{"compound": "monoclinic ZrO2", "space_group": "P2_1/c, monoclinic", "system": "hydrogen in an interstitial position (H_i), charge 0, spin 1/2, about C1 symmetry, nucleus: Zr with 7 O at 2.05 to 2.29 Å, 3.32 Å from the atom with the most spin", "method": "HSE06 hybrid DFT", "remark": "hardly checked against measurements for such a metal; this charge is never the stable one; much of the isotropic part may be the PAW potential's error; the isotropic part is numerically unsure by about 3 MHz; the orbital term is left out, and may be large; the isotropic part lacks core polarization", "smallest-magnitude principal value of the ⁹¹Zr hyperfine tensor [MHz]": 5.93, "⁹¹Zr principal hyperfine coupling constant of intermediate magnitude [MHz]": 9.67, "largest-magnitude principal value of the ⁹¹Zr hyperfine tensor [MHz]": 11.7}